Task: estimate the HSE06-D3(BJ)//r2SCAN+rVV10 with a CCSD(T) cluster correction result for the etch step (*N)3Si(NH2) + HF(g) → (*N)2SiF(NH2) + *NH (HF breaking the Si-N back bond) on β-Si3N4(10-10) with NH2 and NH coverages of 4.5 and 4.5 nm⁻² (in-plane cell area of 1.32 nm²) (remark: r2SCAN+rVV10 missed its lab check on barriers; a higher saddle may lie on the way).
Answer: activation barrier (from the adsorbed state) 1.96 eV, transition-state energy (relative to the separated reactants) 1.14 eV and reverse barrier 1.54 eV

Q: What does DFT-r2SCAN give for an additional Mn atom in organosilicate glass (SiCOH) with a 25% fraction of CH2 bridging groups (charge state +1, averaged over the lowest-energy site in each cell) (remark: the glass is a bond-switching model)?
A: The Bader charge of Mn is 0.91 e and the net spin moment is 6 μB.

Task: estimate the r2SCAN+rVV10 result for the reaction O-H* + Ti(NMe2)4 → O-Ti(NMe2)3* + HNMe2 (first ligand exchange) on hydroxylated monoclinic ZrO2(001), with 7.5 bridging OH per nm² (1.07 nm² cell).
Answer: length of the new Ti-O bond in the product 1.80 Å

Q: What does RPBE + transition-state theory with a kT/h prefactor give for a Ga dangling bond back-bonded to three N atoms near the interface of SiO2 on the polar faces of Al0.25Ga0.75N (0.6 Å into the Al0.25Ga0.75N from interface 1, the metal face, (0001), of Al0.25Ga0.75N against SiO2, total charge 0, reaction: among the atoms of Ga-H + NH3, a step that breaks Ga-H, Ga-O and N-H and forms Al-N, Al-H, Ga-O and H-H) (remark: one path at one site in one model; a more direct path may be much lower; the H2 is bound to the site; not checked against measurements)?
A: The log10 of the zero-point-corrected forward rate per second (at 125 °C) is -8.5, the log10 of the zero-point-corrected forward rate per second (at 400 °C) is 0.5, the log10 of the zero-point-corrected reverse rate per second (at 125 °C) is 1.5 and the log10 of the zero-point-corrected reverse rate per second (at 400 °C) is 6.4.

Q: What does r2SCAN+rVV10 give for a single Ir adatom at an Co-substituted B-type step of Ir(111), with every second edge atom replaced by Co (remark: the adatom is metastable, as it's lower once it enters or rearranges the surface; the added element's arrangement is assumed)?
A: The energy at the step's foot relative to the terrace is -0.931 eV.

Task: estimate the LAK with a full core hole on r2SCAN geometries result for an O atom (neighbours Zn at 1.90 Å (which has 3 O), Zn at 1.98 Å (4 O), Zn at 2.02 Å (4 O), In at 2.44 Å (6 O); 2.45 Å from the defect) at an O vacancy (charge +2; the missing O was bonded to 4 Zn; nearest metals Zn at 2.0 Å, Zn at 2.1 Å, Zn at 2.3 Å, Zn at 2.5 Å and Zn at 3.3 Å) in In-Zn-O in the amorphous phase (In:Zn at. ratio 1:5) (remark: such values missed their lab check; a learned potential made the glass; includes a lasting rearrangement of the glass).
Answer: shift of the onset of the O K-edge absorption (relative to the same atom without the defect) -0.45 eV and shift of the centroid of the O K-edge absorption (relative to the same atom without the defect) 0.21 eV

Q: What does LAK on r2SCAN geometries give for ZnO in the P63mc structure containing 5.9×10²⁰ vanadium impurities per cubic centimeter on 1.39% of the zinc lattice positions (neutral dopants arranged periodically, fixed undoped r2SCAN cell, without spin-orbit interaction) (remark: the same calculation in HSE06 missed its lab check)?
A: The rise of the absorption edge (undoped host with as many electrons in rigid bands) is 0.923 eV, the optical effective mass (undoped host with as many electrons in rigid bands) is 0.398 m_e and the unscreened plasma energy (undoped host with as many electrons in rigid bands) is 1.43 eV.

Task: estimate the DFT-r2SCAN result for Al at the Ru(0001)/O-terminated α-quartz SiO2(0001) coincidence interface (substituting for Ru on the interface plane, one solute atom per 0.82 nm², matched at 13:4 surface cells, rotated by 13.9°, SiO2 strained by -0.9% and -0.9%) (remark: not checked against measurements; an idealized interface, with no sites tried inside the SiO2; may depend strongly on the coverage).
Answer: segregation energy from a substitutional site in bulk Ru (negative if bound) -1.66 eV

Q: What does DFT-HSE06 give for a Li–Sc defect pair (Li_{Al}–Sc_{Al}) in wurtzite AlN (charge -1, spin 1/2, about Cs symmetry, nucleus: N with 2 Al at 1.85 Å, 1 Sc at 2.05 Å and 1 Li at 2.29 Å, with the most spin)?
A: The net p spin on the atom (in its PAW sphere) is 0.468 electrons.

Q: What does ωB97M-V/SMD//B3LYP-D4 give for the first transition state in the aqueous cleavage of the Si-C bond of Si(OH)2F-CH2SiH3 (a cluster model of SiC or SiCO) by HF with H3O⁺ (3 further explicit waters, etchant at 1 mol/L, its parts already together, associative path; at this point: Si-F forms and H transfer)?
A: The Si-C Wiberg bond order (bond to the leaving group) is 0.80, the intrinsic atomic orbital charge on the central Si is 1.87 e, the intrinsic atomic orbital charge on the leaving C is -1.13 e and the Si-F Wiberg bond order (forming bond) is 0.19.

Task: estimate the r2SCAN ΔSCF on HSE06 geometries result for an O atom (bonded to 2 Si at 1.60 to 1.62 Å with an angle of 161°; 4.1 Å from the defect's centre; 1.9 Å into the amorphous SiO2 from the interface) at a Si dangling bond (backed by three Si, a centre of the Pb family) (charge 0; spin moment 1 μB; 1.1 Å into the Si from the interface) in a stack of SiO2 on Si(111) (model 2) (remark: atoms' shifts narrowly missed their lab check; one small model of the interface; the mean of any spin-split line).
Answer: core-level O 1s binding-energy shift (relative to the mean line inside the amorphous SiO2 without the defect) -0.47 eV

Task: estimate the DD-r2SCAN result for Ga on Si's site next to Mg on Si's site in α-quartz SiO2 [P3221] (in its lowest form at each charge) (remark: the pair may not be bound; not checked against measurements).
Answer: relaxation volume (charge -2, Fermi level at the valence band top) 24.4 Å³ and relaxation volume (charge -2, Fermi level at the conduction band bottom) -16.9 Å³